Crystal	Symmetry	experiment	Functional	Remark	Result
Li2GdAlNb20O32	P1	-	r2SCAN	the magnetic order is undecided	highest magnetic moment on any atom 6.82 μ_B; magnetization 0.11 T; energy of the lowest non-ferromagnetic order relative to the ferromagnetic state 0.0 meV per magnetic atom
Ba2Mg8Mn3Rh6Pd6	R-3m	-	r2SCAN+rVV10	the magnetic order is undecided	highest magnetic moment on any atom 3.91 μ_B; magnetization 0.13 T; magnitude of the spin polarization at the Fermi level 12 %; energy of the lowest non-ferromagnetic order relative to the ferromagnetic state -10.7 meV per magnetic atom
Ba4La2Fe3GaO12F2	P4mm	-	r2SCAN+U	-	highest magnetic moment on any atom 3.88 μ_B; magnetization 0.00 T
orthorhombic CuPdO2	Pmmm, no. 47	-	r2SCAN	-	highest magnetic moment on any atom 0.51 μ_B; magnetization 0.00 T; magnitude of the spin polarization at the Fermi level 0.00 %; energy of the lowest non-ferromagnetic order relative to the ferromagnetic state -32 meV per magnetic atom
orthorhombic KGa2RuO6	Cmcm, no. 63	-	r2SCAN+rVV10	-	highest magnetic moment on any atom 1.60 μ_B; magnetization 0.00 T; energy of the lowest non-ferromagnetic order relative to the ferromagnetic state -73 meV per magnetic atom
monoclinic Co7GeF16	Pm, no. 6	-	r2SCAN+U	-	highest magnetic moment on any atom 2.65 μ_B; magnetization 0.12 T; energy of the lowest non-ferromagnetic order relative to the ferromagnetic state -12 meV per magnetic atom
orthorhombic Ca7Cu8NiO16	Pmm2, no. 25	-	r2SCAN+U	-	highest magnetic moment on any atom 1.69 μ_B; magnetization 0.06 T; energy of the lowest non-ferromagnetic order relative to the ferromagnetic state 1 meV per magnetic atom
tetragonal BaLaZr3Ru2SnS	P4/nmm, no. 129	-	r2SCAN	the magnetic order is undecided	highest magnetic moment on any atom 0.27 μ_B; magnetization 0.00 T; magnitude of the spin polarization at the Fermi level 0.00 %; energy of the lowest non-ferromagnetic order relative to the ferromagnetic state -3 meV per magnetic atom
trigonal Ni23RuO24	P-3m1, no. 164	-	r2SCAN+U	-	highest magnetic moment on any atom 1.68 μ_B; magnetization 0.05 T; energy of the lowest non-ferromagnetic order relative to the ferromagnetic state -103 meV per magnetic atom
MnIn2Ga8HfF36	C2	-	r2SCAN	the magnetic order is undecided	highest magnetic moment on any atom 4.24 μ_B; magnetization 0.10 T; energy of the lowest non-ferromagnetic order relative to the ferromagnetic state 0.0 meV per magnetic atom
mikasaite (Fe2(SO4)3)	-	Fe2(SO4)3 (monoclinic, P21/c): ordered moment 4.52 μB (for Fe, neutron diffraction)	r2SCAN	-	highest magnetic moment on any atom 3.99 μ_B; magnetization 0.00 T; energy of the lowest non-ferromagnetic order relative to the ferromagnetic state -29 meV per magnetic atom
orthorhombic CsNi20N4	Cmmm, no. 65	-	r2SCAN	the magnetic order is undecided	highest magnetic moment on any atom 0.85 μ_B; magnetization 0.32 T; magnitude of the spin polarization at the Fermi level 66 %; energy of the lowest non-ferromagnetic order relative to the ferromagnetic state 0.0 meV per magnetic atom
monoclinic K2PaCl6	P21/c, no. 14	-	r2SCAN+rVV10	the magnetic order is undecided	highest magnetic moment on any atom 0.92 μ_B; magnetization 0.04 T; energy of the lowest non-ferromagnetic order relative to the ferromagnetic state 0.0 meV per magnetic atom
tetragonal K2OsO4	I4/mmm, no. 139	-	r2SCAN	the magnetic order is undecided	highest magnetic moment on any atom 0.44 μ_B; magnetization 0.15 T; magnitude of the spin polarization at the Fermi level 73 %; energy of the lowest non-ferromagnetic order relative to the ferromagnetic state 0.0 meV per magnetic atom
tetragonal WCo5NiAl	P4/mmm, no. 123	-	r2SCAN	-	highest magnetic moment on any atom 1.46 μ_B; magnetization 0.00 T; magnitude of the spin polarization at the Fermi level 0.00 %
monoclinic CrPaO5	P21/c, no. 14	-	r2SCAN	-	highest magnetic moment on any atom 0.78 μ_B; magnetization 0.00 T; energy of the lowest non-ferromagnetic order relative to the ferromagnetic state -2 meV per magnetic atom
monoclinic BaCr4S7	P21/c, no. 14	-	r2SCAN	-	highest magnetic moment on any atom 2.69 μ_B; magnetization 0.00 T; energy of the lowest non-ferromagnetic order relative to the ferromagnetic state -46 meV per magnetic atom
rhombohedral CuTi3S6	R3m, no. 160	-	r2SCAN	the magnetic order is undecided	highest magnetic moment on any atom 0.72 μ_B; magnetization 0.06 T; magnitude of the spin polarization at the Fermi level 68 %; energy of the lowest non-ferromagnetic order relative to the ferromagnetic state 0.0 meV per magnetic atom
tetragonal W8Fe2Al	P4/nmm, no. 129	-	r2SCAN	the magnetic order is undecided	highest magnetic moment on any atom 2.71 μ_B; magnetization 0.31 T; magnitude of the spin polarization at the Fermi level 17 %; energy of the lowest non-ferromagnetic order relative to the ferromagnetic state 0.0 meV per magnetic atom
rhombohedral Mn2GaB2	R-3m, no. 166	-	BEEF-vdW	-	highest magnetic moment on any atom 2.01 μ_B; magnetization 0.00 T; magnitude of the spin polarization at the Fermi level 0.00 %; energy of the lowest non-ferromagnetic order relative to the ferromagnetic state -36 meV per magnetic atom
orthorhombic RuPt4Ga2	Ibam, no. 72	-	r2SCAN	-	highest magnetic moment on any atom 0.66 μ_B; magnetization 0.08 T; magnitude of the spin polarization at the Fermi level 0.00 %; energy of the lowest non-ferromagnetic order relative to the ferromagnetic state 4 meV per magnetic atom
tetragonal LiY2Sc3Si2Te	I4/mmm, no. 139	-	r2SCAN	the magnetic order is undecided	highest magnetic moment on any atom 0.33 μ_B; magnetization 0.13 T; magnitude of the spin polarization at the Fermi level 41 %; energy of the lowest non-ferromagnetic order relative to the ferromagnetic state 0.3 meV per magnetic atom
tetragonal Mn4Co5Ga	P4/mmm, no. 123	-	r2SCAN	-	highest magnetic moment on any atom 3.15 μ_B; magnetization 0.00 T; magnitude of the spin polarization at the Fermi level 0.00 %; energy of the lowest non-ferromagnetic order relative to the ferromagnetic state -6 meV per magnetic atom
trigonal Ti2WO6	P-31m, no. 162	-	r2SCAN+U	-	highest magnetic moment on any atom 0.94 μ_B; magnetization 0.24 T; energy of the lowest non-ferromagnetic order relative to the ferromagnetic state 2 meV per magnetic atom
tetragonal SrCe2O4	I-42d, no. 122	-	r2SCAN	the magnetic order is undecided	highest magnetic moment on any atom 0.93 μ_B; magnetization 0.22 T; energy of the lowest non-ferromagnetic order relative to the ferromagnetic state 1 meV per magnetic atom
Mn15Si8O32	P1	-	r2SCAN+U	the magnetic order is undecided	highest magnetic moment on any atom 4.26 μ_B; magnetization 0.42 T; energy of the lowest non-ferromagnetic order relative to the ferromagnetic state -12 meV per magnetic atom
orthorhombic NaLi2Gd2AlSi2O8F4	Ibca, no. 73	-	HSE06	the magnetic order is undecided	highest magnetic moment on any atom 6.87 μ_B; magnetization 0.00 T; energy of the lowest non-ferromagnetic order relative to the ferromagnetic state 0.0 meV per magnetic atom
triclinic MnP2O7	P-1, no. 2	-	r2SCAN+U	-	highest magnetic moment on any atom 2.58 μ_B; magnetization 0.00 T; energy of the lowest non-ferromagnetic order relative to the ferromagnetic state -3 meV per magnetic atom
orthorhombic Cr2MoO6	Pbcn, no. 60	-	r2SCAN+U	the magnetic order is undecided	highest magnetic moment on any atom 2.41 μ_B; magnetization 0.76 T; energy of the lowest non-ferromagnetic order relative to the ferromagnetic state 1 meV per magnetic atom
orthorhombic CoWTe4	Pmn21, no. 31	-	r2SCAN	the magnetic order is undecided	highest magnetic moment on any atom 0.71 μ_B; magnetization 0.04 T; magnitude of the spin polarization at the Fermi level 72 %; energy of the lowest non-ferromagnetic order relative to the ferromagnetic state 1 meV per magnetic atom
trigonal Ni8AlGe7Te8O48	P312, no. 149	-	r2SCAN+U	the magnetic order is undecided	highest magnetic moment on any atom 1.77 μ_B; magnetization 0.14 T; magnitude of the spin polarization at the Fermi level 87 %; energy of the lowest non-ferromagnetic order relative to the ferromagnetic state -3 meV per magnetic atom
Ni2Np7O16	I41/amd	-	r2SCAN+U	-	highest magnetic moment on any atom 2.70 μ_B; magnetization 0.76 T; energy of the lowest non-ferromagnetic order relative to the ferromagnetic state 4 meV per magnetic atom